Calculated properties

a BaAg2GaGe(100) slab (space group P4/nmm, tetragonal) (9.1 Å slab) was studied in PBEsol+D3(BJ), where its density of states within about 0.2 eV of the Fermi level equals 0.631 states/eV per atom.
Within DFT (r2SCAN), a CoNiSn4(11-20) slab (space group R-3m, rhombohedral) (8.7 Å slab) (remark: doubtful) is found to have a density of states within about 0.2 eV of the Fermi level of 0.700 states/eV per atom.
an Ag3Sn(100) slab (space group I4/mmm, tetragonal) (4.2 Å slab) was studied in hybrid DFT (HSE06) (remark: doubtful: the k-mesh, or the interpolation on it, may be too coarse), where its density of states within about 0.2 eV of the Fermi level equals 0.424 states/eV per atom.
a Ti6Pb2O(10-10) slab (space group P-3m1, trigonal) (15.4 Å slab) was studied in vdW-DF2, where its density of states within about 0.2 eV of the Fermi level equals 1.168 states/eV per atom.